Calculated properties

Sr-Pd-Al compound SrPd2Al (Pmmn), (010) surface, thickness t = 3.4 Å by DFT-r2SCAN => WF 4.14 eV
Sr-Y-Pb compound SrYPb6 (Fm-3m) by DFT-PBEsol => V/N 28.8 Å3/atom
SrMnZrN3, (110) film, about 9 Å thick (on the ordered crystal's own axes), with Ba for the outermost Sr by DFT-PBEsol => theoretical band-gap energy 0.17 eV
iron fluoride (FeF3) (I41/amd), Mn_Fe, on 1 of 8 sublattice sites by DFT-HSE06 => ΔE_sub 0.00 eV
La-Y-Ga compound LaYGa2 (P4/mmm), (110) surface, thickness t = 15.3 Å by r²SCAN+SOC => N(E) within ~0.2 eV of EF 0.523 states/eV per atom
iron arsenide (Fe3As) (P63/mmc) by PBEsol+DMFT => max. long-lived d moment (PM state) 1.379 μ_B, highest instantaneous on-site magnetic moment of the d electrons 2.136 μ_B, quasiparticle mass renormalization 3.508
Fe-Co-Pd compound FeCo3Pd2 (P-3m1), (10-10) surface, thickness t = 9.0 Å by DFT-r2SCAN => WF 4.64 eV
Ag2 Nb2 S1 Se5 (Amm2) by SG4 => theoretical band-gap energy 0.00 eV
Cr-Ir compound CrIr (P-6m2), (11-20) surface, thickness t = 6.6 Å by DFT-PBEsol => N(E) within ~0.2 eV of EF 1.103 states/eV per atom
Pd-Ni-Sn compound PdNi2Sn4 (C2/m), (110) surface, thickness t = 7.8 Å by r²SCAN+rVV10 => WF 4.67 eV
La3 N3 Pd2 Si2 (I4/mmm), (100) surface, thickness t = 5.8 Å by DFT-PBEsol => N(E) within ~0.2 eV of EF 0.400 states/eV per atom
calcium platinum silicide (Ca2PtSi) (R3m), Ir_Pt, on 1 of 7 sublattice sites by DFT-r2SCAN => N(E) within ~0.4 eV of EF 0.630 states/eV per atom
Sr4SiGe3F4 (Pm) by DFT-PBEsol => formation energy -2.18 eV/atom
In-Sn compound In3Sn (Pm-3m) by DFT-PBEsol (remark: doubtful) => N(E) within ~0.4 eV of EF 0.530 states/eV per atom
Ca3YHf2As6 (C2/m), (010) surface, 11.9 Å film by DFT-HSE06 => theoretical band-gap energy 0.00 eV
Y-Rh-Ga-Al compound YRh4Ga2Al (R-3m) by MACE-MPA-0 (machine-learned potential) => min. optical phonon freq. at Γ (imag. as negative) 104.2 cm-1